RhSbS (P213)
functional: r2SCAN+rVV10
bulk modulus: 137 GPa

LiV6O7 (R-3)
functional: r2SCAN, for its lowest face
surface energy: 1.31 J/m²
work function: 1.85 eV